When AsBInN (#160) (in the unit cell of InBNP) is calculated with PBE (remark: without LO-TO splitting), the highest phonon wavenumber at q = 0 (without LO–TO splitting) is 979 cm⁻¹.

We ran PBE+D3(BJ) on In5GaTe2Se4 (P3m1) (+2.4% biaxial strain in the (0001) plane) and found that its out-of-plane strain normal to (0001) is -1.957 %.